First-principles data

| Compound | Case | Theory | Remark | Result |
|---|---|---|---|---|
| Si(100)-(2×1), with one F on each dimer atom | etch step (*Ge)2(*SiF)SiF + HF(g) → (*Ge)(*SiF)SiF2 + *GeH (HF breaking the Si-Ge back bond; Ge in place of two of the site's Si neighbours), 1.18 nm² cell | r2SCAN+rVV10 | not checked against measurements | pre-reaction adsorption energy (negative = favorable) -0.41 eV; ΔE$_{rxn}$ from isolated reactants to product -0.70 eV |
| alpha-cristobalite SiO$_2$ (101) surface, single silanol coverage 4.9 /nm² | reaction O-HfCl3* + NH3 → O-HfCl2(NH2)* + HCl (co-reactant's ligand exchange; following O-H* + HfCl4 → O-HfCl3* + HCl; the grafted Hf is bonded to one O and one OH of the surface), 1.63 nm² cell | ωB97M-V//r2SCAN+rVV10 | not checked against measurements | adsorption energy prior to reaction, negative for binding -1.25 eV; energy change on going from the separated reactants to the separated products 0.89 eV; reaction energy for the lowest-energy site found, between separated reactants and separated products 0.82 eV; energy of reaction from isolated reactants to adsorbed products, before any product desorbs 0.59 eV; ΔE$_{des}$ of the gaseous product 0.30 eV |
| H-covered Si(001)-2×1 | reaction Si2H6(g) + H* → Si2H5* + H2(g) (exchange with a surface group; the molecule's Si atom gives one of its own H atoms to the leaving group, and takes the surface's) at a surface Ge atom next to Si, 2.36 nm² cell | HSE06-D3(BJ)//r2SCAN+rVV10 | not checked against measurements | adsorption energy prior to reaction, negative for binding -0.53 eV; energy change on going from the separated reactants to the separated products -0.61 eV; energy of reaction from isolated reactants to adsorbed products, before any product desorbs -0.69 eV; ΔE$_{des}$ of the gaseous product 0.07 eV |
| otherwise H-covered 4H-SiC(000-1) with bilayer steps | reaction GeH4(g) → GeH3* + H* (dissociative adsorption) at two neighbouring atoms of a step's edge (bare Si and bare Si), 2.62 nm² cell | r2SCAN+rVV10 | not checked against measurements; a structure isn't fully relaxed; its electronic state is in doubt | adsorption energy prior to reaction, negative for binding -0.24 eV; energy of reaction, from isolated reactants to product -3.11 eV |
| clean germanium (001) surface with a 2×1 reconstruction | reaction C2H4(g) → C2H4* (addition to dangling bonds; one C atom bonds to each site) at the two atoms of one dimer (bare Ge and bare Ge), 2.56 nm² cell | r2SCAN+rVV10 | not checked against measurements | adsorption energy prior to reaction, negative for binding -0.74 eV; energy of reaction, from isolated reactants to product -1.42 eV |
| fluorinated α-Al$_2$O$_3$ (0001) surface with an F coverage of 15.3 nm⁻² | ligand transfer F* + BBr3 → Br* + BFBr2, which hands Br to a top Al atom (originally bonded to 3 O and 3 F), 1.37 nm² cell | RPBE//r2SCAN+rVV10 | not checked against measurements | pre-reaction adsorption energy, negative for a bound state 0.19 eV; E$_{rxn}$ for the most stable form of the surface found, isolated reactants to isolated products 1.00 eV |